First-principles data

compound; case; functional; remark; result
OH-terminated amorphous SiO₂ (4.1 OH nm⁻²); "MoO2Cl2 adsorbed on a full inhibitor layer of butyl(dimethylamino)dimethylsilane (bound by SiMe2(nBu)(NMe2) + H* → SiC6H15* + C2H7N; 2.1 per nm²), less one molecule per cell,, surface cell area 1.45 nm², p = 10 Pa"; transition-state theory on HSE06-D3(BJ)//r²SCAN+rVV10; "not checked against measurements; one patch of a glass that a learned potential made; the slab has a lower form; with estimated vibrations"; log10(θ) at adsorption-desorption equilibrium for the intact molecule, 400 °C, reactions ignored -7.4
amorphous Al2O3 with 7.2 OH per nm²; "Mo(C6H6)2 adsorbed on a full inhibitor layer of acetic acid (bound by AcOH + OH* → C2H3O2* + H2O; 5.4 per nm²), less one molecule per cell,, 1.11 nm² cell, gas at 10 Pa"; transition-state theory on rev-vdW-DF2//r²SCAN+rVV10; "not checked against measurements; a structure isn't fully relaxed; one patch of a glass that a learned potential made; the reference layer relaxed to a lower form; the slab has a lower form; with estimated vibrations"; log10(θ) at adsorption-desorption equilibrium for the intact molecule, 250 °C, reactions ignored -7.4